DFT results

Compound  Space group  Case  Theory  Remark  Result
(10-10)-oriented InLa3Ru surface  P6_3/mmc  19.5 Å slab  PBEsol  -  electronic DOS in a window of about ±0.2 eV centered on the Fermi energy 0.805 states/eV per atom
(010)-oriented IrO4Ru surface  Cmmm  6.3 Å slab  LDA (VWN)  -  electronic DOS in a window of about ±0.2 eV centered on the Fermi energy 0.600 states/eV per atom
tungsten digermanide  I4/mmm  -  r2SCAN+SOC  -  electronic DOS in a window of about ±0.2 eV centered on the Fermi energy 0.218 states/eV per atom; mean Fermi velocity ⟨vF⟩ 4.546 10⁵ m/s
(110)-oriented AuCaGeY surface  F-43m  10.1 Å slab  r²SCAN  doubtful  electronic DOS in a window of about ±0.2 eV centered on the Fermi energy 0.175 states/eV per atom
LuPo  Fm-3m  (110) surface, 6.5 Å film  r2SCAN+SOC  doubtful  electronic DOS in a window of about ±0.2 eV centered on the Fermi energy 0.829 states/eV per atom
Co2InU2  P4/mbm  -  HSE06  -  electronic DOS in a window of about ±0.2 eV centered on the Fermi energy 0.510 states/eV per atom
ordered CuS0.5Te0.5  I-42d  -  LDA  -  electronic DOS in a window of about ±0.2 eV centered on the Fermi energy 0.658 states/eV per atom
(10-10)-oriented Ge2Pd6Sb surface  P-62m  18.5 Å slab  r2SCAN+SOC  -  electronic DOS in a window of about ±0.2 eV centered on the Fermi energy 0.213 states/eV per atom
PuRu  Pm-3m  (110) surface, 11.7 Å film  LDA  doubtful  electronic DOS in a window of about ±0.2 eV centered on the Fermi energy 2.868 states/eV per atom; degree of spin polarisation around EF 75.71 %; maximum atom-resolved spin moment 4.760 μB
AgHfZr2  P4/mmm  -  HSE12s  -  electronic DOS in a window of about ±0.2 eV centered on the Fermi energy 0.673 states/eV per atom
LiInF3  -  (001) film, about 13 Å thick (on the ordered crystal's own axes), with Ga for the outermost In  PBEsol  -  electronic DOS in a window of about ±0.2 eV centered on the Fermi energy 0.341 states/eV per atom
(010)-oriented CrP2Ru surface  Pmc2_1  12.2 Å slab  vdW-DF3-opt1  -  electronic DOS in a window of about ±0.2 eV centered on the Fermi energy 0.999 states/eV per atom
S2Sc3  R-3m  -  LDA  -  electronic DOS in a window of about ±0.2 eV centered on the Fermi energy 0.991 states/eV per atom
VMo2C2  R-3m  (11-20) surface, 7.4 Å film  r2SCAN+SOC  -  electronic DOS in a window of about ±0.2 eV centered on the Fermi energy 0.684 states/eV per atom
(11-20)-oriented AuGa surface  P6_3/mmc  7.7 Å slab  PBEsol  -  electronic DOS in a window of about ±0.2 eV centered on the Fermi energy 0.355 states/eV per atom
TiVC2  P63/mmc  (11-20) surface, 7.4 Å film  HSE06  doubtful: the cells may be in different spin or electronic states, so their differences needn't come from the stated change  electronic DOS in a window of about ±0.2 eV centered on the Fermi energy 0.206 states/eV per atom
(10-10)-oriented Ni3Sn surface  P6_3/mmc  13.6 Å slab  HSE06  -  electronic DOS in a window of about ±0.2 eV centered on the Fermi energy 0.432 states/eV per atom
BPd6Zn2  -  slab model of the (111) surface, slab thickness of about 9 Å, indexed in the ordered cell, Pd atoms nearest the surface replaced with Ni  HSE06  doubtful  electronic DOS in a window of about ±0.2 eV centered on the Fermi energy 0.209 states/eV per atom
(11-20)-oriented AgPt3 surface  R-3m  8.3 Å slab  PBEsol  -  electronic DOS in a window of about ±0.2 eV centered on the Fermi energy 1.537 states/eV per atom
Hf5RuRh4  P4/mmm  (110) surface, 9.3 Å film  HSE06  -  electronic DOS in a window of about ±0.2 eV centered on the Fermi energy 0.363 states/eV per atom
SrCuGe  P63/mmc  (11-20) surface, 6.2 Å film  HSE06  -  electronic DOS in a window of about ±0.2 eV centered on the Fermi energy 0.347 states/eV per atom
(100)-oriented AlGa2Hf2 surface  Fdd2  11.6 Å slab  mBEEF  -  electronic DOS in a window of about ±0.2 eV centered on the Fermi energy 0.578 states/eV per atom
GaLaRh  -  slab model of the (10-10) surface, slab thickness of about 12 Å, indexed in the ordered cell, La atoms nearest the surface replaced with Y  PBEsol  -  electronic DOS in a window of about ±0.2 eV centered on the Fermi energy 0.749 states/eV per atom
Ag2FeLa5  -  slab model of the (010) surface, slab thickness of about 12 Å, indexed in the ordered cell, La atoms nearest the surface replaced with Ce  PBEsol  -  electronic DOS in a window of about ±0.2 eV centered on the Fermi energy 1.898 states/eV per atom
NbMnRuIr  F-43m  (110) surface, 4.4 Å film  HSE06  -  electronic DOS in a window of about ±0.2 eV centered on the Fermi energy 0.635 states/eV per atom; degree of spin polarisation around EF 1.35 %; maximum atom-resolved spin moment 4.295 μB
(11-20)-oriented MgPd4Sc2Sn surface  R-3m  4.6 Å slab  vdW-DF2  doubtful  electronic DOS in a window of about ±0.2 eV centered on the Fermi energy 0.602 states/eV per atom
(010)-oriented AgO6Sr5 surface  C2/m  15.8 Å slab  HSEsol  -  electronic DOS in a window of about ±0.2 eV centered on the Fermi energy 0.225 states/eV per atom
(11-20)-oriented C2Nb3P2Ti surface  P3m1  4.9 Å slab  LDA  -  electronic DOS in a window of about ±0.2 eV centered on the Fermi energy 0.515 states/eV per atom
Fe3PdPt2  -  slab model of the (101) surface, film thickness ca. 10 Å, Miller indices {301} in the underlying tetragonal lattice, Co substitution at the outermost Pt positions  PBEsol  -  electronic DOS in a window of about ±0.2 eV centered on the Fermi energy 0.863 states/eV per atom; degree of spin polarisation around EF -59.04 %; maximum atom-resolved spin moment 3.060 μB
Mo5Ta2  R-3m  -  PBEsol  -  electronic DOS in a window of about ±0.2 eV centered on the Fermi energy 0.462 states/eV per atom; G_VRH 113.3 GPa; VRH-averaged elastic modulus E 297.0 GPa; C11 407.2 GPa; C12 181.0 GPa; C13 198.7 GPa
(110)-oriented AgCoHf4 surface  P4/mmm  8.9 Å slab  r²SCAN  -  electronic DOS in a window of about ±0.2 eV centered on the Fermi energy 0.736 states/eV per atom; degree of spin polarisation around EF 5.40 %; maximum atom-resolved spin moment 1.218 μB
LaPt2ScZn  I-4m2  -  HSE06  -  electronic DOS in a window of about ±0.2 eV centered on the Fermi energy 0.548 states/eV per atom